Compound; Space group; Case; Theory; GH [GPa]; Hill-averaged Young's modulus [GPa]; c11 [GPa]; c12 [GPa]; c13 [GPa]; c33 [GPa]
TiZrC₂; P4/mmm, tetragonal; constrained to the TiTaC₂ lattice; SevenNet-0 (machine-learned potential); 176.6; 444.4; 527.9; 286.0; 84.22; 792.8